Simulation summary

| compound | symmetry | case | method | mobility of electrons at 300 K by AMSET along the second-best axis [cm²/(V s)] | share of polar phonons in the pure crystal's scattering of electrons at 300 K [%] | rate at which polar phonons scatter electrons in the pure crystal at 300 K [per ps] | mobility with 10¹⁹ electrons per cm³ at 300 K by AMSET [cm²/(V s)] | conductivity with 10¹⁹ electrons per cm³ at 300 K by AMSET [S/cm] | peak power factor with electrons at 300 K by AMSET along the best axis [μW/(cm K²)] |
|---|---|---|---|---|---|---|---|---|---|
| BaZnO2 | P3121 | temperature: 300, carriers: electrons, doping: 19 | r2SCAN | 46 | 92 | 82.3 | 70 | 113 | 3.9 |
| NaInCl4 | P2/c | temperature: 300, carriers: electrons, doping: 19 | r2SCAN | 11 | 99 | 273.7 | 25 | 40 | 3.1 |
| chalcopyrite ZnSiAs2 | - | temperature: 300, carriers: electrons, doping: 19 | r2SCAN | 539 | 91 | 9.1 | 197 | 315 | 44.4 |